{"formula": "Cs4BeAs2", "sg": "R-3m", "xc": "PBEsol", "elastic Debye temperature θ_D [K]": 122.6}
{"formula": "intermetallic TaW2Mo", "sg": "Fm-3m", "case": "point defect V_W^0, 32-atom simulation cell, with respect to the elemental phases", "xc": "PBEsol", "E_form [eV]": 3.66}
{"formula": "intermetallic Ag3Ga2", "case": "(0001)-cut slab, approx. thickness 11 Å, Sn instead of the outermost Ga", "xc": "PBEsol", "remark": "doubtful: the cells may differ in a second way, such as a distortion that only some of them made, so their differences needn't come from the stated change", "average nearest-neighbor distance ⟨d_NN⟩ [Å]": 2.668, "thickness t measured between outermost atomic centres [Å]": 9.774, "minimum distance d_min from a substitution site to any atom in the rest of the slab [Å]": 2.706}
{"formula": "LaRhCuZn", "sg": "R3m", "case": "(11-20) surface, 6.4 Å film", "xc": "PBEsol", "mean density of states in a window of roughly ±0.2 eV centred on E_F [states/eV per atom]": 0.491}
{"formula": "gamma-PdCl2", "sg": "P21/c", "xc": "rVV10", "average spacing between adjacent layers [Å]": 5.190}
{"formula": "(110)-oriented intermetallic VPt4Pd2 surface", "sg": "C2/m", "case": "7.0 Å thick layer", "xc": "r2SCAN", "mean density of states in a window of roughly ±0.2 eV centred on E_F [states/eV per atom]": 0.586}
{"formula": "Ga4Al2N5P", "sg": "Cm", "case": "point defect V_Ga^0 (site 1 of 4), 36-atom simulation cell, with respect to the elemental phases", "xc": "PBEsol", "E_form [eV]": 5.47}
{"formula": "magnesium sesquicarbide (Mg2C3)", "sg": "Pnnm", "case": "point defect Y_Mg, 1 out of 16", "xc": "HSE06", "remark": "doubtful: it includes the strain energy of another functional's geometry", "energy of substitution [eV]": 0.11}
{"formula": "(101)-oriented ScCuOS surface", "sg": "P4/nmm", "case": "13.2 Å thick layer", "xc": "HSE06", "CBM depth below vacuum [eV]": 2.94}
{"formula": "scandium iridium nickel boride (ScIr2NiB)", "sg": "P4/mmm", "case": "point defect B_Ni^0, periodic cell with 30 atoms", "xc": "PBEsol", "mean density of states in a window of roughly ±0.4 eV centred on E_F [states/eV per atom]": 0.319}
{"formula": "(110)-oriented intermetallic HfPdCuIn surface", "sg": "F-43m", "case": "9.1 Å thick layer", "xc": "PBEsol", "electron work function [eV]": 4.29}
{"formula": "Ru2Si", "sg": "Pnma", "case": "Li substituting for Si, 1 in 8", "xc": "r2SCAN", "unit cell dimension a [Å]": 5.227, "b [Å]": 4.006, "lattice parameter c [Å]": 7.413, "average bond length at the dopant site (10 nearest neighbors) [Å]": 2.594, "change in average atomic volume [%]": -0.361}